## Ba3NiGe2O8 in P-3m1
PBEsol+U results
largest spin moment on one atom: 1.833 μB

## ordered Hf0.5Ti1.5P in I4mm, neutral missing hafnium atom, 30-atom cell, from the pure elements
r2SCAN results
defect formation energy: 3.7 eV

## CoNi2Sn4 in C2/m, (110) face, 7.6 Å film
r2SCAN results
mean distance to the nearest neighbour: 2.504 Å
distance between the film's outermost nuclei: 6.784 Å
shortest distance between two atoms: 2.464 Å

## Al5P2AsSb2 in R3m, (11-20) face, 8.2 Å film
HSE06 results
mean distance to the nearest neighbour: 2.440 Å
distance between the film's outermost nuclei: 7.306 Å
shortest distance between two atoms: 2.315 Å

## HfZrTaSi6 in P2, tantalum-site niobium, 1 in 4
TM results
remark: doubtful: it includes the strain energy of another functional's geometry
substitution energy: -0.2 eV

## Na2HOBr in P21/m, (010) surface, 7.4 Å film
r2SCAN+D4 results
electron affinity: 1.6 eV

## Fr2NaFeCl6 in Fm-3m, neutral Fe interstitial, 30-atom cell
r2SCAN results
largest shift of a host atom: 0.520 Å

## NiAu in P4/nmm, (001) face, 20.8 Å film
r2SCAN+rVV10 results
calculated band gap: 0.0 eV

## CrPO5 in Cc, V substituting for Cr, 1 in 4
r2SCAN results
net spin moment of the cell: 3 μB
largest spin moment on one atom: 0.886 μB

## Pb3SnSe4 in Cmmm, Al substituting for Pb (site 1 of 2), 1 in 12
PBEsol results
lattice constant a: 8.604 Å
lattice constant b: 12.13 Å
lattice constant c: 4.243 Å
mean distance from the doped site to its 6 nearest neighbours: 2.731 Å
change in volume per atom: -0.750 %

## moissanite-6H (SiC), silicon-site chromium (site 3 of 3), 1 in 24
mBEEF results
net spin moment of the cell: 2 μB
largest spin moment on one atom: 2.116 μB

## Pd2Si in P4/nmm, Al substituting for Si, 1 in 8
PBEsol results
density of states within about 0.4 eV of the Fermi level: 0.152 states/eV per atom

## Ba5P4 in Cmce, (001) surface, 16.7 Å film
HSE06 results
surface energy: 0.4 J/m2

## VMoC in P3m1
MACE-MPA-0 (machine-learned potential) results
energy of formation: -0.3 eV/atom

## CuVO3 in Cm, (010) surface, 7.8 Å film
vdW-DF2 results
largest spin moment on one atom: 0.000 μB

## Fe2Co5Ni5 in C2/m
HSE06 results
remark: doubtful: the cells may be in different spin or electronic states, so their differences needn't come from the stated change
density of states within about 0.4 eV of the Fermi level: 0.283 states/eV per atom
spin polarisation near the Fermi level: -27.17 %

## Ga4N3As in Pm, neutral gallium antisite on the arsenic site, 32-atom cell
HSE06 results
calculated widest gap near the Fermi level: 1.061 eV
calculated gap between filled and empty levels: 1.061 eV

## ZrSHBr, neutral sulfur antisite on the bromine site in a sheet, 48-atom cell
HISS results
remark: doubtful: the k-mesh, or the interpolation on it, may be too coarse
calculated widest gap near the Fermi level: 3.214 eV

## RbIn4I5, (100)-oriented film, about 11 Å thick ({310} on the underlying cubic axes)
HSEsol results
calculated band gap: 2.4 eV

## CaRh2O6 in P-31m
PBEsol+DMFT results
largest lasting moment of a d shell in the paramagnet: 0.551 μB
largest instantaneous moment of a d shell: 1.567 μB

## MgCN2 in R-3m, nitrogen-site germanium, 1 in 32
r2SCAN results
lattice constant a: 3.307 Å
lattice constant c: 14.26 Å
mean distance from the doped site to its nearest neighbour: 1.746 Å
change in volume per atom: 3.608 %

## HfPd8Al2 in Immm, neutral Al vacancy, 33-atom cell, from the pure elements
r2SCAN results
defect formation energy: 3.3 eV

## L12 TaIr3, tantalum-site manganese, 1 in 8
vdW-DF results
density of states within about 0.4 eV of the Fermi level: 0.537 states/eV per atom
spin polarisation near the Fermi level: 15.06 %
net spin moment of the cell: 3.501 μB
largest spin moment on one atom: 3.380 μB

## Sc3Pt2Au in P4/mmm
OFR2 results
density of states within about 0.4 eV of the Fermi level: 0.619 states/eV per atom